DFT results

Crystal  Case  Theory  Wiberg bond order from Y to the ligand's sulfuryl O  Lowest Y–O(H2O) WBI  Y–H₂O Wiberg bond order (highest value)
aqueous [Y(SO4)(H2O)7]⁺  square antiprismatic, singlet, ligand bound by 1 sulfuryl O; ligand, in any protonation state: sulfate  ωB97M-V/SMD//B3LYP-D4 with no outer waters  0.45  0.29  0.33